Calculated properties

Q: What does r2SCAN on HSE06 geometries give for B on Si's site next to a vacancy of N in β-Si3N4 in P63/m (charge -1, spin 1/2, on the N site with 3 Si at a mean 1.73 Å, about Cs symmetry, nucleus: N with 3 Si at 1.71 to 1.81 Å, 1.81 Å from the atom with the most spin, mean of 2 alike) (remark: this charge is never the stable one)?
A: The quadrupole coupling eQVzz/h of ¹⁴N is -2.23 MHz and the net spin on the atom (in its Voronoi cell) is 0.012 electrons.

Task: estimate the r2SCAN on HSE06 geometries result for an aluminum monovacancy (VAl) in w-aluminum nitride (charge -1, spin 1, about Cs symmetry, nucleus: N with 3 Al at 1.87 to 1.89 Å, with the most spin, mean of 2 alike).
Answer: quadrupole coupling eQVzz/h of ¹⁴N 4.75 MHz and net spin on the atom (in its Voronoi cell) 0.725 electrons

Task: estimate the r2SCAN on HSE06 geometries result for the vacancy-germanium pair (VGa–GeGa) in wurtzite gallium nitride in P63mc (charge +1, spin 3/2, about C1 symmetry, nucleus: N with 3 Ga at 1.92 to 1.94 Å, 3.6 Å from the atom with the most spin, mean of 2 alike) (remark: the ground state is unsure).
Answer: quadrupole coupling eQVzz/h of ¹⁴N 3.89 MHz and net spin on the atom (in its Voronoi cell) 0.815 electrons